Computed values

formula	symmetry	system	method	remark	density of states within about 0.2 eV of the Fermi level [states/eV per atom]
ordered Zr0.25Hf0.75Si	Pm	+1.2% biaxial strain in the (001) plane	PBEsol	-	0.235
In2B2N3P	P-6m2	-	PBE	doubtful	0.372